NbW2S4Se2 in No. 8
functional: DFT (LDA)
electronic density of states near the Fermi level (within about 0.2 eV): 0.336 states/eV per atom

ordered Cd0.6Zn0.4Te in No. 44, Cl on the Te site (next to 1 Cd and 3 Zn), 20% Cl
functional: PBEsol+U
calculated E_LUMO − E_HOMO: 0.000 eV

ordered MoS0.5Se1.5 in No. 156, I on the S site, 1 in 4
functional: DFT (LDA)
remark: doubtful: it includes the strain energy of another functional's geometry
substitution energy E_sub: 1.66 eV

cadmium indium gallium selenide (CdInGaSe4) in No. 82
functional: DFT-PBE
formation energy from the elements: -0.60 eV/atom